Calculated properties

Within PET-OMat-S (machine-learned potential), Y<sub>2</sub>IrSi (Amm2, orthorhombic) (uniaxially strained by -1% along [001]) is found to have an energy relative to the unstrained cell of 0.471 meV/atom and a uniaxial stress, positive in tension of -0.674 GPa.
Within r²SCAN+SOC, LaYPd2 (Amm2) is found to have a density of states within about 0.2 eV of the Fermi level of 0.637 states/eV per atom and a mean Fermi velocity of 4.566 10⁵ m/s.
WGe<sub>2</sub> (I4/mmm, tetragonal) (uniaxially strained by +0.75% along [100]) was studied in HSE, where its lowest optical phonon at the zone centre (negative if imaginary) equals 164.9 cm⁻¹.
Within TM, Al4PN3 (Pm-3m) is found to have a calculated band gap of 0.8 eV.
Within G0W0+BSE, ZrTiSi<sub>2</sub>O<sub>8</sub> (Immm, orthorhombic) is found to have a binding energy of the lowest direct exciton of 0.467 eV.
Within HSE, Pt3Pd (I4/mmm) (-1.5% biaxial strain in the (001) plane) is found to have a calculated band gap of 0.0 eV.
PdCuZnAl (F-43m, cubic) was studied in mBEEF, where its calculated band gap equals 0.0 eV.
Sr<sub>3</sub>SeTe<sub>2</sub> (P-3m1, trigonal) was studied in GGA-PBEsol, where its density equals 4.883 g/cm³, its mean distance to the nearest neighbour equals 3.214 Å, its lattice constant a equals 4.569 Å, its lattice constant c equals 11.23 Å and its mean distance from the Sr site to its 6 nearest neighbours equals 3.236 Å.
Within optB86b-vdW, Sc<sub>9</sub>Hf<sub>2</sub>Zr (Immm, orthorhombic) (uniaxially strained by -2.25% along [010]) is found to have a density of states within about 0.4 eV of the Fermi level of 1.587 states/eV per atom.
Mg<sub>2</sub>As<sub>2</sub>S<sub>4</sub>BrCl (Cm, monoclinic) was studied in MACE-MPA-0 (machine-learned potential), where its shear modulus (Hill average) equals 18.67 GPa, its Young's modulus (Hill average) equals 44.37 GPa, its Poisson's ratio (Hill average) equals 0.189, its longitudinal speed of sound in a polycrystal equals 3.881 km/s, its transverse speed of sound in a polycrystal equals 2.405 km/s and its elastic Debye temperature equals 278.6 K.
Within PET-OMat-S (machine-learned potential), W<sub>4</sub>GaGeC<sub>2</sub> (P-6m2, hexagonal) is found to have a shear modulus (Hill average) of 65.93 GPa, a Young's modulus (Hill average) of 178.6 GPa, an elastic constant C11 of 278.9 GPa, an elastic constant C12 of 125.0 GPa, an elastic constant C13 of 196.0 GPa and an elastic constant C33 of 269.5 GPa.
InAl<sub>2</sub>P<sub>3</sub> (Imm2, orthorhombic) (at 3 GPa) was studied in GGA-PBEsol, where its lowest optical phonon at the zone centre (negative if imaginary) equals 82.88 cm⁻¹, its mean lattice thermal conductivity at 300 K equals 28.30 W/(m K) and its mean lattice thermal conductivity at 300 K with a single isotope of each element equals 28.35 W/(m K).
Within Tersoff (force field), 4H-Ge (ε<sub>biax</sub> = +1.2% in the (11-20) plane) (remark: without LO-TO splitting) is found to have a top optical phonon of 327 cm⁻¹. Experiment gives unstrained Ge (diamond, Fd-3m) a highest zone-centre phonon of 300.7 cm⁻¹ (single crystal, 298 K, Raman scattering).
YCrF<sub>6</sub> (R-3, rhombohedral) was studied in r²SCAN, where its lowest optical phonon at the zone centre (negative if imaginary) equals -29.48 cm⁻¹.
Within GGA-PBEsol, Ta<sub>2</sub>ZrV<sub>2</sub>N<sub>5</sub> (P3m1, trigonal) (remark: without LO-TO splitting) is found to have a top optical phonon of 645 cm⁻¹.
CaF2 (Fm-3m) (started as Immm) was studied in r²SCAN, where its energy relative to the fluorite structure equals 0.01 meV/atom, its Poisson's ratio (Hill average) equals 0.288, its longitudinal speed of sound in a polycrystal equals 6.862 km/s, its transverse speed of sound in a polycrystal equals 3.746 km/s and its elastic Debye temperature equals 522.4 K. In experiments on CaF2 (Fm-3m), the Poisson's ratio is 0.29 (fluorite), the longitudinal speed of sound is 6.696 km/s (273.1 K, Hill average of single-crystal constants), the transverse speed of sound is 3.62 km/s (fluorite) and the Debye temperature is 470 K (calorimetric, fit at T near theta/2).